Simulation summary

With TM, we obtain for hR24-WB3 [#166] a V/N of 9.1 A^3/atom.